{"formula": "Ga2TeS2", "sg": "Cc", "case": "Co on Ga's site, site 4a at 0 0.07 0, in the growth that favours it most", "xc": "r2SCAN+rVV10 with HSE06 band edges", "formation energy (EF = Eg/2) [eV]": 0.68}